| compound | system | functional | remark | (+2/+1) charge transition level above the VBM of 4H-SiC [eV] | (0/-1) charge transition level above the VBM of 4H-SiC [eV] |
|---|---|---|---|---|---|
| C vacancy (V_C) near the SiO2/4H-SiC(1-100) interface | 0.2 Å from interface 1 inside the 4H-SiC, coordinated by 1 O and 3 Si | r2SCAN meta-GGA | one site in one model; one charge is only metastable; the defect moves or rebonds away from this site; its rebonding leaves an atom further out short of a bond; the same calculation in HSE06 missed its lab check | -0.84 | 3.33 |